First-principles data

HISS predicts that an isolated sheet of TiP2O6F2 (space group P-3m1) (2 layers thick) has an ionization potential (IP) of 9.84 eV.
GGA-PBEsol gives the (11-20) facet of GaAlNP (space group P3m1) (3.5 Å slab) an ionization potential (IP) of 5.67 eV.
r²SCAN gives the (100) surface of KLiCrO4 (space group I-4) (8.3 Å film) an ionization potential (IP) of 7.07 eV.
OFR2 predicts that the (11-20) surface of CuIrS2 (space group R-3m) (10.7 Å film) has an ionization potential (IP) of 5.12 eV.